Crystal & Symmetry & Theory & Calculated least direct gap with spin-orbit coupling [eV] \\
\hline
RbLiBi2Mo4O16 & C2/c & r²SCAN & 2.93 \\
RbLi2AcI6 & R-3 & r²SCAN+rVV10 & 4.23 \\
Ba2HgSb2 & Cmc2_1 & r²SCAN+rVV10 & 0.18 \\
SrPtO3 & Pnma & r²SCAN & 0.64 \\
LiSrBi & Pnma & r²SCAN+rVV10 & 0.42 \\
Ca6Sn2O & Fm-3m & r²SCAN & 0.47 \\
Ca2BiInO6 & R-3 & r²SCAN & 1.81 \\
Tl9YSe6 & I4/m & r²SCAN+rVV10 & 0.90 \\
CsBiSnSe4 & P2_1/m & r²SCAN+rVV10 & 1.36 \\
Rb2HfBrCl5 & I4mm & r²SCAN+rVV10 & 3.86 \\
Li4Pb3O8 & R-3m & r²SCAN & 1.58 \\
Na3LiI4 & Cmmm & r²SCAN+rVV10 & 4.23 \\
CsTlW2O8 & P-3m1 & r²SCAN & 3.81 \\
K2TlGaCl4 & P2/m & r²SCAN+rVV10 & 3.65 \\
Ag2Pb2US6 & C2/m & r²SCAN+rVV10 & 0.51 \\
Ba2PbCeO6 & R-3 & r²SCAN & 2.34 \\
Li2CdHfF8 & I-4 & r²SCAN & 6.87 \\
SbClF3 & Pm & r²SCAN+rVV10 & 3.47 \\
CsSrTaS4 & P2_1/m & r²SCAN+rVV10 & 2.92 \\
AcCuZnP2 & P3m1 & r²SCAN & 0.83 \\
AgGa5Te8 & P-42m & r²SCAN+rVV10 & 0.51 \\
Sn4SiS6 & Cc & r²SCAN+rVV10 & 1.56 \\
Cs2NaSbS4 & Fddd & r²SCAN+rVV10 & 2.52 \\
AcBiSnO6 & P-31c & r²SCAN & 2.46 \\
K3OsN3 & Cmcm & r²SCAN & 2.57 \\
In3PTe3 & Pmn2_1 & r²SCAN+rVV10 & 0.21 \\
Tl2CaPbO6 & R3 & r²SCAN & 0.59 \\
TlPaCl6 & C2/m & r²SCAN+rVV10 & 2.44 \\
Rb2WAs2O9 & P-1 & r²SCAN & 3.87 \\
Re3S4Br & P2_1/c & r²SCAN & 1.84 \\
LiZn2ReN4 & Pmn2_1 & r²SCAN & 2.54 \\
CsSrBi & P4/nmm & r²SCAN+rVV10 & 0.90 \\